r²SCAN molecular dynamics run on reconstructed m-HfO2(001) (initially bare) with 2.8 per nm² of O→2 Br substitutions, recoil ejection of HfBr from the surface, outward normal recoil of the entire HfBr group, E = 15.04 eV (3 Hf-O + 1 Hf-Br bonds to the substrate, Hf depth 2.47 Å from the topmost atom), 1.06 nm² lateral cell, 0 K, 1 trajectory, ejected fragment = kicked atoms + ligands carried along − any that split off (remark: may be off, as the trajectory didn't conserve energy well) finished: Δz of the departing fragment at 190.48 fs = 3.52 angstrom